r2SCAN+rVV10 run on Hf4Si3GeS4 (space group I-42m, No. 121) finished: lowest ω_opt(Γ) (< 0 if imaginary) = 101.2 1/cm
r2SCAN run on NaFeS3 (space group R-3, No. 148), -2% isotropic strain within the (0001) plane finished: lowest ω_opt(Γ) (< 0 if imaginary) = 57.62 1/cm
SevenNet-l3i5 (machine-learned potential) run on BaCu2SiTe3Se (space group Cm, No. 8) finished: lowest ω_opt(Γ) (< 0 if imaginary) = 22.44 1/cm
PBEsol run on Ba2Au4ZnGaIn2 (space group C222, No. 21) finished: lowest ω_opt(Γ) (< 0 if imaginary) = 21.60 1/cm
GFN1-xTB (tight binding) run on Ga2Al3P5 (space group I-4m2) finished: lowest ω_opt(Γ) (< 0 if imaginary) = 72.64 1/cm
r2SCAN run on Sr2ScNbO6 (space group Fm-3m, No. 225), same cell size and shape as Ba2ScNbO6 finished: lowest ω_opt(Γ) (< 0 if imaginary) = -130.3 1/cm
PBEsol run on CsCl2 (space group C2/m), on the lattice of CsBr2 finished: lowest ω_opt(Γ) (< 0 if imaginary) = 21.79 1/cm
r2SCAN run on La3YSc4Sb4 (space group I4mm, No. 107), +5.4% shear, axes [001] and [100] finished: lowest ω_opt(Γ) (< 0 if imaginary) = 74.10 1/cm
PBEsol+D3(BJ) run on BiSF (space group P3m1, No. 156) (remark: doubtful: it relaxed to a cell whose proportions differ from the given one's by over 8%) finished: lowest ω_opt(Γ) (< 0 if imaginary) = 130.6 1/cm
PBEsol run on SnCd2SSe2 (space group P3m1, No. 156) finished: lowest ω_opt(Γ) (< 0 if imaginary) = 60.08 1/cm
PBEsol run on K2ScSbTe3S (space group Pm, No. 6), +1.2% uniaxial strain parallel to [001] finished: lowest ω_opt(Γ) (< 0 if imaginary) = 46.12 1/cm, average high-frequency dielectric constant = 9.654, static refractive index n(0) averaged over directions = 3.107
PBEsol run on Zr3AgAu5Al3 (space group Imm2, No. 44) finished: lowest ω_opt(Γ) (< 0 if imaginary) = 25.21 1/cm
PBEsol run on Mg2Hg2S3Se (space group R3m) finished: lowest ω_opt(Γ) (< 0 if imaginary) = 19.55 1/cm
MACE-MPA-0 (machine-learned potential) run on Ag4SiGeSe6 (space group Cm, No. 8), same cell size and shape as Ag4SiGeS6 finished: lowest ω_opt(Γ) (< 0 if imaginary) = 12.83 1/cm
HSE06 run on NaLiCu2Br4 (space group I222) finished: lowest ω_opt(Γ) (< 0 if imaginary) = 32.07 1/cm
PET-OMat-S (machine-learned potential) run on CaAg2GeS4 (space group I222, No. 23) finished: lowest ω_opt(Γ) (< 0 if imaginary) = 28.65 1/cm
PBEsol run on Ga5As3Sb2 (space group R3m) finished: lowest ω_opt(Γ) (< 0 if imaginary) = 34.87 1/cm
PBEsol run on Rb3NaAuICl2 (space group Pm, No. 6), +2.25% shear, axes [100] and [010] finished: lowest ω_opt(Γ) (< 0 if imaginary) = 27.43 1/cm
PBEsol run on RbCdYF6 (space group P312, No. 149) finished: lowest ω_opt(Γ) (< 0 if imaginary) = 64.41 1/cm, average high-frequency dielectric constant = 2.064, static refractive index n(0) averaged over directions = 1.437, birefringence Δn (ne − no) = -0.070
PBEsol run on rutile VO2 (space group P4_2/mnm, No. 136), +2% strain along [110], no Poisson relaxation finished: lowest ω_opt(Γ) (< 0 if imaginary) = -245.2 1/cm
r2SCAN run on Mg2CdSn2Te5 (space group R3m, No. 160), same cell size and shape as Mg2CdZn2Te5 finished: lowest ω_opt(Γ) (< 0 if imaginary) = -39.94 1/cm
LDA+U run on Cd6TiO8 (space group Fm-3m, No. 225) finished: lowest ω_opt(Γ) (< 0 if imaginary) = 56.24 1/cm
r2SCAN run on ZrNbN2 (space group P4/mmm, No. 123), +2.25% shear, axes [110] and [001] finished: lowest ω_opt(Γ) (< 0 if imaginary) = 132.3 1/cm
r2SCAN run on ScB3N4 (space group Pm, No. 6) finished: lowest ω_opt(Γ) (< 0 if imaginary) = -115.4 1/cm
GFN1-xTB (tight binding) run on Ga3BP4 (space group R3m) finished: lowest ω_opt(Γ) (< 0 if imaginary) = 59.76 1/cm
PET-OMat-S (machine-learned potential) run on C15 TiCr2, +3.38% shear, axes [001] and [110] finished: lowest ω_opt(Γ) (< 0 if imaginary) = 225.2 1/cm
PBEsol run on Ba2CaPbTe4 (space group P2/m, No. 10) finished: lowest ω_opt(Γ) (< 0 if imaginary) = 37.91 1/cm, average high-frequency dielectric constant = 8.263, static refractive index n(0) averaged over directions = 2.875
PET-OMat-S (machine-learned potential) run on CoSb2-type IrN2 finished: lowest ω_opt(Γ) (< 0 if imaginary) = 173.5 1/cm
r2SCAN run on MgRh5 (space group R32, No. 155), +2.4% isotropic strain within the (0001) plane finished: lowest ω_opt(Γ) (< 0 if imaginary) = 80.68 1/cm
PET-MAD-S 1.6 (machine-learned potential) run on L21 TaNi2Al, -0.5% isotropic strain within the (001) plane finished: lowest ω_opt(Γ) (< 0 if imaginary) = 121.9 1/cm
optB88-vdW run on CdMg3O4 (space group P-4m2) finished: lowest ω_opt(Γ) (< 0 if imaginary) = 88.53 1/cm
r2SCAN run on Ir4P4TeSe3 (space group R3, No. 146) finished: lowest ω_opt(Γ) (< 0 if imaginary) = 122.9 1/cm